crystal & case & method & remark & result \\
\hline
bare (-111) surface of monoclinic HfO$_2$ & surface Hf atom (bonded to 6 O, and to O of the adsorbate; 1.2 Å below the adsorbate-free surface's top heavy atom) beside reacted H2O (split into OH (on Hf) and H (on O)), adsorbed at an areal density of 0.76/nm² & r²SCAN ΔSCF on r²SCAN+rVV10 geometries & its lab check passed, but had no case like this; other products may be lower; less sure for a transition metal in a compound & core-level Hf 4f7/2 binding-energy shift (relative to the substrate's own line) -0.17 eV; initial-state part of the Hf 4f7/2 shift (relative to the substrate's own line) -0.35 eV; final-state (screening) part of the Hf 4f7/2 shift (relative to the substrate's own line) 0.18 eV \\
SiO$_2$(101) (α-cristobalite, single SiOH: 4.9 nm⁻²) & Hf atom (in a molecule with no bond to the surface; bonded to 3 N and 5 C) of intact adsorbed HfCp(NMe2)3, adsorbed at an areal density of 0.61/nm² & PBEsol ΔSCF on r²SCAN+rVV10 geometries & not checked against measurements; less sure for a transition metal in a compound & core-level Hf 4f7/2 binding-energy shift (relative to Hf bonded to 3 N and 5 C in gaseous HfCp(NMe2)3) 0.75 eV \\